When O₆SnTi₂ in Pbcn, #60 is calculated with HSE06, on the structure from r2SCAN, of the electrons alone, at long wavelengths, the birefringence in HSE06 is 0.093 and the refractive index in HSE06 is 2.277.

We ran r²SCAN on Ba₇HfO₂₁Zr₆ in R-3, #148 and found that its energy of formation is -3.6 eV per atom.

We ran HSE06 on Pt3HfO8 in P2/m and found that its net moment is 0.0 μB per atom.

We ran r2SCAN+rVV10 on a (10-10)-oriented surface of Bi₂Br₂IPTe₃ in P31m, #157 and found that its surface energy is 0.5 J/m².

When Al₂C₃Ti₅ MAX phase is calculated with r²SCAN, the net moment is 0.0 μB per atom.

When the (112) surface of MgGa2GeN4 in I-42m is calculated with r²SCAN (remark: may be polar), the surface energy is 2.6 J/m².

When the (011) surface of CaLa3Rh4O14 in Pmma is calculated with r²SCAN, the surface energy is 1.0 J/m².

When Li₃NbO₁₂Ti₄ in R3, #146 is calculated with r²SCAN, the density is 4.10 g/cm³, the energy above competing phases is 14 meV/atom and the cohesive energy is 6.24 eV/atom.